Simulation summary

Ti$_{2}$LiO$_{4}$ spinel (double counting: following, bands: r2scan, kelvin: 600, wavelength: 633) was studied in r2SCAN+DMFT at 600 K with no U on the anions, paramagnetic, from the conductivity under 0.5 eV, where its plasma energy of the conductivity under 0.5 eV by DMFT equals 2.20 eV.

TiPtPdFeO$_{6}$ (space group Cccm, No. 66) (double counting: following, bands: pbesol, kelvin: 600, wavelength: 633) was studied in PBEsol+DMFT at 600 K with no U on the anions, paramagnetic, from the conductivity under 0.5 eV (remark: as a metal, which may be false), where its plasma energy of the conductivity under 0.5 eV by DMFT equals 0.75 eV.

FeMnSi$_{2}$ (space group P2$_{1}$, No. 4) was studied in r2SCAN+DMFT at 600 K with a fixed double counting, paramagnetic, from the conductivity under 0.5 eV, where its plasma energy of the conductivity under 0.5 eV by DMFT equals 2.71 eV.

Within r2SCAN+DMFT at 600 K with no U on the anions, paramagnetic, from the conductivity under 0.5 eV, Ti$_{4}$Nd$_{3}$SrO$_{12}$ (space group Pm, No. 6) (double counting: following, bands: r2scan, kelvin: 600, wavelength: 5000) is found to have a plasma energy of the conductivity under 0.5 eV by DMFT of 2.46 eV.